Simulation summary

r2SCAN+rVV10 run on Cs2KGaSb2 [Ibam, orthorhombic] finished: magnetic moment per atom = 0.00 μB per atom
r2SCAN+rVV10 run on Rb3BiO [Cm, monoclinic] finished: magnetic moment per atom = 0.00 μB per atom
r²SCAN run on Zr36Ni11BiN12 [Pm, monoclinic] finished: magnetic moment per atom = 0.00 μB per atom
r2SCAN+U run on Mg3NiO4 [Cm] finished: magnetic moment per atom = 0.00 μB per atom